Calculations on ScNb₂AlC₂ (P6₃/mmc, hexagonal) with r²SCAN yield a bulk modulus of 178 GPa, a shear modulus of 138 GPa and a Young's modulus of 329 GPa.

With r²SCAN, we obtain for Sc₂NiPt (Fm3̄m, cubic) a bulk modulus of 135 GPa, a shear modulus of 44 GPa and a Young's modulus of 120 GPa.